DFT results

substitutional Cl at the O site in low-density amorphous InGaZnO₄ (ρ = 4.75 g/cm³), original O-site coordination: 1 Ga + 2 In at 1.81, 2.05 and 2.21 Å, respectively by DD-PBE0 (remark: a learned potential made the glass; not checked against measurements; one site in one model; may include the glass's own relaxation; the ion has left its site, so it's more like an interstitial near a neutral vacancy) → transition level (+1/-1) below Ec 0.81 eV